Calculated properties

When orthorhombic cobalt sulfarsenide (100) covered by rhombohedral NaInS<sub>2</sub>(10-14), lattice match 2 is calculated with r²SCAN+rVV10, the ideal work of separation (W<sub>sep</sub>) is 0.817 J/m^2, the minimum atom–atom distance between film and substrate is 2.47 Å and the interface dipole potential is -0.790 eV.
When cubic carbon(111) covered by rhombohedral Bi<sub>2</sub>GeTe<sub>4</sub>(0001) is calculated with r²SCAN+rVV10, the minimum atom–atom distance between film and substrate is 2.50 Å.
When FeCoB<sub>2</sub> (space group Pmc2<sub>1</sub>) is calculated with DFT (r2SCAN), the average volume per atom is 7.8 Å^3/atom.
When trigonal lanthanum oxide (0001) covered by fcc palladium(100), lattice match 3 is calculated with r²SCAN+rVV10 (remark: this method failed a lab check: work of separation), the ideal work of separation (W<sub>sep</sub>) is 1.36 J/m^2.
We ran r²SCAN+rVV10 with HSE06 band edges on MAX-phase Ti<sub>2</sub>GaN(0001)/rhombohedral CaPdF<sub>6</sub>(01-12) (remark: this method failed a lab check: a barrier's change between two metals on one substrate) and found that its n-type SBH is 1.25 eV and its p-type SBH is 3.18 eV.
We ran r²SCAN+rVV10 with HSE06 band edges on a rhombohedral NaRhO<sub>2</sub>(0001)/hexagonal aluminum nitride (0001)A heterostructure and found that its VBM of the film relative to the substrate is 0.206 eV and its CBM of the film relative to the substrate is -2.19 eV.
When Fm-3m NaBr(100) on P-421m BaS3(001), fit 2 is calculated with r²SCAN+rVV10, the ideal work of separation (W<sub>sep</sub>) is 0.174 J/m^2, the minimum atom–atom distance between film and substrate is 3.05 Å and the interface dipole potential is -0.222 eV.
When monoclinic beryllium diphosphide (11-1) covered by monoclinic vanadium pentoxide (001) is calculated with r²SCAN+rVV10, the ideal work of separation (W<sub>sep</sub>) is 1.38 J/m^2, the minimum atom–atom distance between film and substrate is 1.55 Å and the interface dipole potential is 2.05 eV.
When a cubic gallium arsenide (110)/cubic indium phosphide (110) heterostructure is calculated with r²SCAN+rVV10 with HSE06 band edges, the VBM of the film relative to the substrate is 0.407 eV and the CBM of the film relative to the substrate is 0.331 eV. When the interface of InP with GaAs is measured, the conduction band offset is 0.43 eV (in size).
We ran r²SCAN+rVV10 with HSE06 band edges on a tetragonal Si<sub>3</sub>Ge(110) [diamond structure (100)]/tetragonal Cu<sub>2</sub>HgGeS<sub>4</sub>(001) heterostructure and found that its VBM of the film relative to the substrate is 0.524 eV and its CBM of the film relative to the substrate is 0.265 eV.
When a cubic copper(I) bromide (110)/tetragonal digallium pentatelluride (121) heterostructure, lattice match 3 is calculated with r²SCAN+rVV10 with HSE06 band edges, the VBM of the film relative to the substrate is 0.226 eV and the CBM of the film relative to the substrate is 0.918 eV.
We ran r²SCAN+rVV10 on cubic germanium(100) covered by scheelite-type SrZnF<sub>4</sub>(001) and found that its ideal work of separation (W<sub>sep</sub>) is 0.502 J/m^2, its minimum atom–atom distance between film and substrate is 2.05 Å and its interface dipole potential is -1.06 eV.
We ran DFT (r2SCAN) on Ba<sub>2</sub>CuO<sub>2</sub>Se (space group C2/m) and found that its formation energy from the elements is -1.95 eV atom⁻¹.
We ran r²SCAN with HSE06 band edges on a palladium silicide contact to cadmium selenide (10-10) (remark: this method failed a lab check: a barrier's change between two contacts on one III–V crystal; this method failed a lab check: a barrier's change between two nitrides or other such compounds on Si or Ge) and found that its n-type SBH is 0.247 eV and its p-type SBH is 1.17 eV.
We ran HSE06 + SOC on the In<sub>0.5625</sub>Al<sub>0.4375</sub>As<sub>0.875</sub>P<sub>0.125</sub>/indium phosphide interface on InP(110) and found that its CBM of the second layer relative to the first layer is -0.194 eV, its VBM of the first layer relative to the second layer is 0.184 eV, its calculated bandgap of the first layer is 1.39 eV and its calculated bandgap of the second layer is 1.38 eV.
We ran r²SCAN+rVV10 on tetragonal lead titanate (210) covered by cubic titanium nitride (100) and found that its minimum atom–atom distance between film and substrate is 2.00 Å and its interface dipole potential is -0.622 eV.
We ran r²SCAN+rVV10 on trigonal Ti<sub>6</sub>O(0001) covered by hexagonal titanium(0001) and found that its ideal work of separation (W<sub>sep</sub>) is 4.72 J/m^2, its minimum atom–atom distance between film and substrate is 2.08 Å and its contact potential difference (CPD) is 0.556 eV.
We ran r²SCAN+rVV10 on orthorhombic Na<sub>3</sub>AgO<sub>2</sub>(110) covered by rhombohedral HgIn(01-12) (remark: this method failed a lab check: work of separation) and found that its ideal work of separation (W<sub>sep</sub>) is 0.880 J/m^2.
We ran r²SCAN+rVV10 on P63mc AlN(11-20) on P4/mmm Ca3BN3(110) and found that its ideal work of separation (W<sub>sep</sub>) is 1.84 J/m^2, its minimum atom–atom distance between film and substrate is 1.99 Å and its interface dipole potential is 2.72 eV.
We ran r²SCAN+rVV10 with HSE06 band edges on orthorhombic trinickel boride (001)/wurtz-stannite Cu<sub>2</sub>CdSiS<sub>4</sub>(110) (remark: this method failed a lab check: a barrier's change between two metals on one substrate) and found that its n-type SBH is 1.14 eV and its p-type SBH is 1.22 eV.
We ran r²SCAN+rVV10 on monoclinic ditellurium pentoxide (100) covered by fcc copper(111) (remark: this method failed a lab check: work of separation) and found that its ideal work of separation (W<sub>sep</sub>) is 1.82 J/m^2.
When the titanium nitride bromide/PbFI vdW heterojunction is calculated with HSE06 with r²SCAN's spin-orbit shift, the calculated bandgap of the bottom layer is 2.77 eV and the calculated bandgap of the top layer is 1.60 eV.
We ran r²SCAN+rVV10 on tetragonal Cu<sub>2</sub>HgGeS<sub>4</sub>(001) covered by fcc aluminum(100) (remark: this method failed a lab check: work of separation) and found that its ideal work of separation (W<sub>sep</sub>) is 1.02 J/m^2.
When a silicon carbide (110) [F-43m]/orthorhombic ruthenium diphosphide (010) heterostructure, lattice match 4 is calculated with r²SCAN+rVV10 with HSE06 band edges, the VBM of the film relative to the substrate is -0.166 eV and the CBM of the film relative to the substrate is 1.01 eV.